Simulation summary

Formula, Symmetry, Theory, Result
LaNiPdGa, R3m, DFT (r2SCAN), interband contribution to ε2 at 0.5 eV 63; interband contribution to ε2 at 0.75 eV 30; interband contribution to ε2 at 1 eV 22; interband contribution to ε2 at 1.25 eV 18; interband contribution to ε2 at 1.5 eV 18; interband contribution to ε2 at 2 eV 17
HfNbB2, Amm2, DFT (r2SCAN), interband contribution to ε2 at 3 eV 14; interband contribution to ε2 at 5 eV 13
Ta2V3Ru, R-3m, DFT (r2SCAN), interband contribution to ε2 at 0.5 eV 50; interband contribution to ε2 at 0.75 eV 37; interband contribution to ε2 at 1 eV 35; interband contribution to ε2 at 1.25 eV 32; interband contribution to ε2 at 1.5 eV 38; interband contribution to ε2 at 2 eV 42
ScZrRhPd, F-43m, DFT (r2SCAN), interband contribution to ε2 at 0.5 eV 89; interband contribution to ε2 at 0.75 eV 32; interband contribution to ε2 at 1 eV 19; interband contribution to ε2 at 1.25 eV 17; interband contribution to ε2 at 1.5 eV 14; interband contribution to ε2 at 2 eV 7.5
ScZn2In, P4/mmm, DFT (r2SCAN), interband contribution to ε2 at 0.5 eV 32; interband contribution to ε2 at 0.75 eV 27; interband contribution to ε2 at 1 eV 25; interband contribution to ε2 at 1.25 eV 22; interband contribution to ε2 at 1.5 eV 17; interband contribution to ε2 at 2 eV 18
Mg3Cu4Al7, C2/m, DFT (r2SCAN), interband contribution to ε2 at 0.5 eV 106; interband contribution to ε2 at 0.75 eV 72; interband contribution to ε2 at 1 eV 63; interband contribution to ε2 at 1.25 eV 49; interband contribution to ε2 at 1.5 eV 40; interband contribution to ε2 at 2 eV 31
Au8InAl2, C2/m, DFT (r2SCAN), interband contribution to ε2 at 3 eV 9.4; interband contribution to ε2 at 5 eV 4.5
In2GaSn, P4/mmm, DFT (r2SCAN), interband contribution to ε2 at 0.5 eV 95; interband contribution to ε2 at 0.75 eV 59; interband contribution to ε2 at 1 eV 45; interband contribution to ε2 at 1.25 eV 42; interband contribution to ε2 at 1.5 eV 46; interband contribution to ε2 at 2 eV 21
CaLaSi4, I-4m2, DFT (r2SCAN), interband contribution to ε2 at 0.5 eV 36; interband contribution to ε2 at 0.75 eV 30; interband contribution to ε2 at 1 eV 32; interband contribution to ε2 at 1.25 eV 25; interband contribution to ε2 at 1.5 eV 26; interband contribution to ε2 at 2 eV 18
Sc12Ni5In, Immm, DFT (r2SCAN), interband contribution to ε2 at 3 eV 12; interband contribution to ε2 at 5 eV 5.9
Mg2RhPd2Zn5, P4/mbm, DFT (r2SCAN), interband contribution to ε2 at 3 eV 10; interband contribution to ε2 at 5 eV 6.1
AgAu6Ga2, Amm2, DFT (r2SCAN), interband contribution to ε2 at 0.5 eV 87; interband contribution to ε2 at 0.75 eV 72; interband contribution to ε2 at 1 eV 47; interband contribution to ε2 at 1.25 eV 42; interband contribution to ε2 at 1.5 eV 37; interband contribution to ε2 at 2 eV 16
LaAg3Ga, Cm, DFT (r2SCAN), interband contribution to ε2 at 3 eV 10; interband contribution to ε2 at 5 eV 6.3
LiCa2Pt4Ge3, P-4m2, DFT (r2SCAN), interband contribution to ε2 at 0.5 eV 52; interband contribution to ε2 at 0.75 eV 44; interband contribution to ε2 at 1 eV 27; interband contribution to ε2 at 1.25 eV 28; interband contribution to ε2 at 1.5 eV 24; interband contribution to ε2 at 2 eV 11
Ba3GaO, Pm-3m, r2SCAN+rVV10, interband contribution to ε2 at 3 eV 5.9; interband contribution to ε2 at 5 eV 3.3
Ru2Ir, Cm, DFT (r2SCAN), interband contribution to ε2 at 3 eV 32; interband contribution to ε2 at 5 eV 9.0